Q: What does r2SCAN+rVV10 give for a Ta atom (bonded to 5 F, and to 3 O of the surface) of intact adsorbed TaF5 on OH-terminated amorphous Al2O3 (7.2 OH nm⁻²) (coverage 0.90 per nm²) (remark: one small patch, and a learned potential made the glass; the surface is metastable, as it has a lower form; a bond of the surface opens)?
A: The min. Ta-F bond distance is 1.87 angstrom, the max. Ta-F bond distance is 2.15 angstrom, the shortest Ta(adsorbate)–O(surface) bond length is 2.21 angstrom, the largest Ta(adsorbate)–O(surface) bond distance is 2.67 angstrom and the height along the surface normal, measured from the adsorbate-free slab's topmost heavy atom is 0.4 angstrom.

Q: What does r2SCAN+rVV10 give for a Ta atom (bonded to 5 F, and to N of the surface) of intact adsorbed TaF5 on β-Si3N4(0001) (6.0 NH2/nm², 6.0 NH/nm²) (coverage 0.67 per nm²)?
A: The min. Ta-F bond distance is 1.86 angstrom, the max. Ta-F bond distance is 1.90 angstrom, the adsorbate–substrate bond distance d(Ta–N) is 2.23 angstrom and the height along the surface normal, measured from the adsorbate-free slab's topmost heavy atom is 2.2 angstrom.